| Compound | Space group | Case | Theory | Result |
|---|---|---|---|---|
| Cu2MnSiTe4 | I-42m | - | r2SCAN meta-GGA | largest local moment 4.36 Bohr magnetons; saturation magnetic polarisation Js 0.00 T; energy gain of the FM state over the most stable alternative spin configuration -8 meV per magnetic atom |
| MgAl2GeN4 (110) | I-42m, tetragonal | - | DFT (PBEsol) | surface energy 2.14 J/m2 |
| Ca24NiSc12O36 | Pmmm, orthorhombic | spin-paired calculation | r2SCAN meta-GGA | E_form -3.03 eV atom⁻¹ |
| Ca2ZnP2 | Cmc21, orthorhombic | - | r2SCAN meta-GGA | r2SCAN-calculated ε_inf 8.39 |